Computed values

| Formula | Space group | Method | Calculated band gap Eg [eV] | experiment |
|---|---|---|---|---|
| bismuth selenide bromide | P2₁/m | r²SCAN+D3(BJ) | 1.48 | BiSeBr (Pnma): optical gap 1.54 eV (light polarised E perpendicular to c) |